{"compound": "CuNa3Se2", "space_group": "R-3c, no. 167", "method": "r2SCAN+rVV10", "average Na Bader charge [e]": 0.84, "average Cu Bader charge [e]": 0.06, "average Se Bader charge [e]": -1.29}
{"compound": "Ca3BN2I3", "space_group": "R32, no. 155", "method": "r2SCAN+rVV10", "m_e* in the ab plane [m0]": 0.90, "c-axis electron effective mass [m0]": 0.56}
{"compound": "In9Pt4Sc11", "space_group": "Cmmm, no. 65", "method": "DFT (r2SCAN)", "orbital-resolved DOS at E_F for Sc 3d (eV⁻¹ per Sc atom)": 0.55, "orbital-resolved DOS at E_F for Pt 5d (eV⁻¹ per Pt atom)": 0.11, "orbital-resolved DOS at E_F for In 5s (eV⁻¹ per In atom)": 0.026, "orbital-resolved DOS at E_F for In 5p (eV⁻¹ per In atom)": 0.20}
{"compound": "Ti3V3Au2", "space_group": "Pmm2", "method": "DFT (r2SCAN)", "J_s [T]": 0.066, "spin polarisation P(E_F) [%]": 10}
{"compound": "La2IrPd3Ge4", "space_group": "P4mm", "method": "DFT (r2SCAN)", "resistivity × MFP, worst axis [×10⁻¹⁶ Ω m²]": 46.7}
{"compound": "GaCa3Sb3", "space_group": "Cmce, no. 64", "method": "DFT (r2SCAN)", "electronic band gap at the r2SCAN level without SOC [eV]": 0.16}
{"compound": "PdIrSi2", "space_group": "Pmc2_1, no. 26", "method": "DFT (r2SCAN)", "heat of formation [eV per atom]": -0.66}
{"compound": "Ni2HgTeO6", "space_group": "R3, no. 146", "method": "r2SCAN+U", "5d orbital population per Hg atom (occupied states)": 9.9, "mercury 5d band centre (filled states only, valence band top at zero) [eV]": -4.99, "3d orbital population per Ni atom (occupied states)": 8.2, "nickel 3d band centre (filled states only, valence band top at zero) [eV]": -2.64, "5s orbital population per Te atom (occupied states)": 0.7, "tellurium 5s band centre (filled states only, valence band top at zero) [eV]": -9.98}
{"compound": "Ba2Cu7As6O24", "space_group": "P-1, no. 2", "method": "DFT (r2SCAN)", "bulk modulus [GPa]": 81}
{"compound": "TaW3", "space_group": "P4/mmm", "method": "DFT (r2SCAN)", "Re ε_r at 633 nm wavelength": -3.4, "optical dielectric constant (imaginary part, 633 nm)": 23}
{"compound": "Ga2NiSr2", "space_group": "C2/m, no. 12", "method": "DFT (r2SCAN)", "minimum Ni–Ga interatomic distance [Å]": 2.43, "minimum Sr–Ga interatomic distance [Å]": 3.19}
{"compound": "Pt3RhZr2Si4", "space_group": "P-4m2, no. 115", "method": "DFT (r2SCAN)", "absorption cross section per particle volume (C_abs/V) for a small sphere immersed in water, 400 to 700 nm [μm²/μm³]": 11, "absorption cross section per particle volume (C_abs/V) for a small sphere immersed in water, 700 to 1350 nm [μm²/μm³]": 3.4}
{"compound": "La6AuSn2", "space_group": "P-62m", "method": "DFT (r2SCAN)", "free-carrier plasma frequency [eV]": 1.77, "root-mean-square Fermi velocity [×10⁵ m/s]": 2.35, "ρλ [×10⁻¹⁶ Ω m²]": 40.0, "smallest principal plasma frequency [eV]": 1.52, "ω_p,max [eV]": 2.18, "product of resistivity and electron mean free path along the most favourable axis [×10⁻¹⁶ Ω m²]": 26.5}
{"compound": "GaFe5Ti4", "space_group": "P4/mmm, no. 123", "method": "DFT (r2SCAN)", "heat of formation [eV per atom]": -0.18}
{"compound": "SrP2", "space_group": "P2_1/m, no. 11", "method": "DFT (r2SCAN)", "3p orbital population per P atom (occupied states)": 3.9, "phosphorus 3p band centre (filled states only, Fermi level at zero) [eV]": -3.47}
{"compound": "Ba2HTeF", "space_group": "I-4m2, no. 119", "method": "hybrid DFT (HSE06)", "calculated band gap [eV]": 2.69}